{"compound": "LaB4C4", "space_group": "#187", "method": "MACE-MPA-0 (machine-learned potential)", "remark": "doubtful: the cell and its end members may not have kept one structure", "energy of mixing from LaC8 and LaB8 in the P6/mmm structure [meV/atom]": -336.8}